Computed values

Ag2CuAl2, (001) film, about 9 Å thick ({110} on the underlying tetragonal axes), with Ni for the outermost Ag by LDA (VWN) -> calculated band gap 0.0 eV